First-principles data

InGaZnO4 with an amorphous structure, In atom (neighbours O at 2.08, 2.22, 2.23 and 2.36 Å; H at 1.72 Å; nearest metal Zn at 2.93 Å; 1.72 Å from the defect) at an O vacancy holding two H (charge 0; as two H on metals; the missing O was bonded to 1 In and 2 Ga; nearest metals Ga at 2.0 Å, Ga at 2.0 Å, In at 2.4 Å, Zn at 2.9 Å and Zn at 3.0 Å) by DFT-r2SCAN (remark: not checked against measurements; a learned potential made the glass; with the core hole its sign may differ) => ΔEB(In 1s, initial state) with respect to the pristine-film In average 0.27 eV, initial-state ΔBE(In 1s) vs. the same atom without the defect 0.24 eV